Calculated properties

| crystal | case | functional | remark | result |
|---|---|---|---|---|
| O vacancy with 2 of its neighboring O swapped for 2 N, near the a-Al$_2$O$_3$/a-SiO$_2$ interface | a-Al$_2$O$_3$ side of interface 1, d = 0.6 Å | TASK | one site in one model; includes a wider rearrangement of the stack; the same calculation in HSE06 missed its lab check | (0/-1) charge transition level above the a-Al$_2$O$_3$ VBM 3.49 eV; (-1/-2) charge transition level above the a-Al$_2$O$_3$ VBM 4.86 eV |
| an As vacancy near the interface of Al2O3 on Ga-terminated GaAs(001) | 4.7 Å into the GaAs from interface 1, the upper cation-terminated (001) face of GaAs against Al2O3, at a site bonded to 4 Ga | HSE06 | one site in one model; a metastable level; the defect moves or rebonds away from this site; this method missed its lab check | (-2/-3) charge transition level above the a-Al$_2$O$_3$ VBM 3.45 eV; (-2/-3) charge transition level below the CBM of amorphous Al$_2$O$_3$ 1.99 eV |
| vacant indium site near the boundary between the Al$_2$O$_3$ overlayer and arsenic-terminated In$_{0.5}$Ga$_{0.5}$As(001) | interface 2 (lower, As-terminated In$_{0.5}$Ga$_{0.5}$As (001) vs Al$_2$O$_3$), 5.4 Å into In$_{0.5}$Ga$_{0.5}$As, site with 4 As bonds | HSE06 | one site in one model; a metastable level; the defect moves or rebonds away from this site; this method missed its lab check | (+1/0) charge transition level above the a-Al$_2$O$_3$ VBM 4.07 eV; (+1/0) charge transition level below the CBM of amorphous Al$_2$O$_3$ 1.36 eV |
| V_O near the interface of orthorhombic HfO$_2$ with its (100) face on amorphous Al$_2$O$_3$ | at a depth of 4.6 Å inside the orthorhombic HfO$_2$, measured from interface 2, with 3 Hf nearest neighbours | HSE06 | one site in one model; this method missed its lab check | (+1/0) charge transition level above the a-Al$_2$O$_3$ VBM 3.56 eV; (+1/0) charge transition level below the CBM of amorphous Al$_2$O$_3$ 1.88 eV; position of the 0/-2 level above the valence-band top of orthorhombic HfO$_2$ 5.31 eV; ε(0/-2) below the CBM of orthorhombic HfO$_2$ 0.72 eV; (0/-2) charge transition level above the a-Al$_2$O$_3$ VBM 4.76 eV; (0/-2) charge transition level below the CBM of amorphous Al$_2$O$_3$ 0.68 eV |